{"compound": "InGa2Al2N5", "space_group": "Imm2", "system": "neutral Ga vacancy (V_Ga), 30-atom supercell", "method": "PBEsol", "cell spin magnetic moment [μ_B]": 3, "largest on-site spin moment [μ_B]": 0.521}
{"compound": "Mo2CrPtN", "space_group": "P4/mmm", "system": "neutral Mo antisite on the Pt site (Mo_Pt), 30-atom supercell", "method": "HSE06", "remark": "doubtful", "cell spin magnetic moment [μ_B]": 7.683, "largest on-site spin moment [μ_B]": 3.026}
{"compound": "scandium orthovanadate", "space_group": "C2/c", "system": "In replacing vanadium (In_V), 1 out of 4", "method": "optPBE-vdW", "cell spin magnetic moment [μ_B]": 2, "largest on-site spin moment [μ_B]": 0.479}
{"compound": "Hf3Zr2Se10", "system": "vanadium replacing Zr in a sheet, 1 out of 4", "method": "r2SCAN", "remark": "doubtful: the moment doesn't fit the electron count, so bands are partly filled on this k-mesh", "cell spin magnetic moment [μ_B]": 1.694, "largest on-site spin moment [μ_B]": 1.845}
{"compound": "MgMoF6", "space_group": "P-31c", "system": "Fe replacing Mo (Fe_Mo), 1 out of 6", "method": "r2SCAN+rVV10", "cell spin magnetic moment [μ_B]": 14, "largest on-site spin moment [μ_B]": 4.201}
{"compound": "NiTa2S6", "system": "neutral S vacancy (next to 1 Ni) in a sheet, 27-atom cell", "method": "SOGGA", "remark": "doubtful", "cell spin magnetic moment [μ_B]": 0.807}
{"compound": "orthorhombic perovskite lanthanum manganese oxide", "system": "neutral Mn antisite on the La site (Mn_La), 40-atom supercell", "method": "PBEsol", "remark": "doubtful: the moment doesn't fit the electron count, so bands are partly filled on this k-mesh", "cell spin magnetic moment [μ_B]": 35.52, "largest on-site spin moment [μ_B]": 4.144}
{"compound": "IrS2O8", "space_group": "C2/m", "system": "F replacing O (F_O) (site 1 of 3), 1 out of 24", "method": "rVV10", "cell spin magnetic moment [μ_B]": 2, "largest on-site spin moment [μ_B]": 0.428}
{"compound": "Pd6ZnIn5", "space_group": "C2/m", "system": "Co replacing Pd (Co_Pd) (next to 7 In, 6 Pd and 1 Zn), 1 out of 12", "method": "r2SCAN", "remark": "doubtful", "cell spin magnetic moment [μ_B]": 1.87}
{"compound": "CaTl2HgF6", "space_group": "P1", "system": "neutral F vacancy (V_F) (site 5 of 6), 30-atom supercell", "method": "PBEsol", "cell spin magnetic moment [μ_B]": 1, "largest on-site spin moment [μ_B]": 0.236}
{"compound": "Fe3Al2Si3", "space_group": "P-1", "system": "Zr replacing Al (Zr_Al) (13-fold site), 1 out of 8", "method": "r2SCAN+rVV10", "remark": "doubtful", "cell spin magnetic moment [μ_B]": 1, "largest on-site spin moment [μ_B]": 1.044}
{"compound": "tribarium silicate", "space_group": "I4/mcm", "system": "Br replacing O (Br_O) (next to 6 Ba), 1 out of 20", "method": "MGGAC", "cell spin magnetic moment [μ_B]": 1.006, "largest on-site spin moment [μ_B]": 0.038}
{"compound": "Cu2MnSiSe4", "space_group": "Pmn21", "system": "Pd substituting for Cu, 1 in 8", "method": "mBJ", "cell spin magnetic moment [μ_B]": 19, "largest on-site spin moment [μ_B]": 4.246}
{"compound": "ScAgV2O7", "space_group": "C2", "system": "W replacing vanadium (W_V), 1 out of 6", "method": "MS0", "cell spin magnetic moment [μ_B]": 0.998, "largest on-site spin moment [μ_B]": 0.914}
{"compound": "α-plumbous oxide", "system": "Ag replacing Pb (Ag_Pb), 12.5% Ag substitution", "method": "PBEsol+D3", "cell spin magnetic moment [μ_B]": 1, "largest on-site spin moment [μ_B]": 0.375}
{"compound": "dilithium chromate", "space_group": "R-3", "system": "F replacing O (F_O) (site 3 of 4), 1 out of 24", "method": "r2SCAN", "cell spin magnetic moment [μ_B]": 1, "largest on-site spin moment [μ_B]": 0.791}
{"compound": "spinel nickel orthogermanate", "system": "Rh replacing Ni (Rh_Ni), 1 out of 8", "method": "r2SCAN", "cell spin magnetic moment [μ_B]": 15, "largest on-site spin moment [μ_B]": 1.681}
{"compound": "Bi2Se3O10", "space_group": "C2/c", "system": "Ge replacing Se (Ge_Se) (4-fold site), 1 out of 6", "method": "MGGAC", "cell spin magnetic moment [μ_B]": 1.999, "largest on-site spin moment [μ_B]": 0.287}
{"compound": "NaAg3HfS4", "space_group": "P-43m", "system": "Hg substituting for Na, 1 in 4", "method": "optB88-vdW", "cell spin magnetic moment [μ_B]": 0.998, "largest on-site spin moment [μ_B]": 0.308}
{"compound": "Cs2PdSeTe", "space_group": "Cm", "system": "As substituting for Te, 1 in 7", "method": "r2SCAN", "cell spin magnetic moment [μ_B]": 1, "largest on-site spin moment [μ_B]": 0.318}
{"compound": "Mg3Sn2ZnO6", "space_group": "Pm", "system": "N replacing O (N_O) (next to 1 Mg and 3 Sn), 1 out of 24", "method": "LDA", "remark": "doubtful: the moment doesn't fit the electron count, so bands are partly filled on this k-mesh", "cell spin magnetic moment [μ_B]": 0.778, "largest on-site spin moment [μ_B]": 0.295}
{"compound": "NaPb2O6I", "space_group": "P21/c", "system": "F substituting for O (site 3 of 3), 1 in 24", "method": "r2SCAN", "cell spin magnetic moment [μ_B]": 1, "largest on-site spin moment [μ_B]": 0.187}
{"compound": "In3Ga3AlSb7", "space_group": "Cm", "system": "neutral H interstitial (H_i), 42-atom supercell", "method": "HSEsol", "remark": "doubtful", "cell spin magnetic moment [μ_B]": 0.500, "largest on-site spin moment [μ_B]": 0.034}
{"compound": "Mg3Cd3Se5Te", "space_group": "P3m1", "system": "P substituting for Se (site 5 of 5), 1 in 20", "method": "r2SCAN+D4", "remark": "doubtful: the moment doesn't fit the electron count, so bands are partly filled on this k-mesh", "cell spin magnetic moment [μ_B]": 0.556, "largest on-site spin moment [μ_B]": 0.243}